According to r2SCAN, Mo3 Ti1 in P2₁/m, monoclinic has a V/N of 16 Å³/atom.

At the r2SCAN+rVV10 level, C36H30I2P2Pd in P-1 shows a V/N of 11 Å³/atom.

According to r2SCAN+rVV10, BaAg2Te2 in P-1 has a V/N of 31 Å³/atom.

At the r2SCAN level, Cr1 Ga1 Rh2 in Fm3̄m, cubic shows a V/N of 14 Å³/atom.

At the r2SCAN level, Ge1 Mn2 Ti1 in Fm3̄m, cubic shows a V/N of 14 Å³/atom.

According to r2SCAN+U, Br6 K1 Np1 Sr1 in P3̄1c, trigonal has a V/N of 40 Å³/atom.

At the r2SCAN level, Lu3NiGa5 in P-62m shows a V/N of 18 Å³/atom.

According to r2SCAN, Mg2 Pd2 Zn1 in Immm, orthorhombic has a V/N of 17 Å³/atom.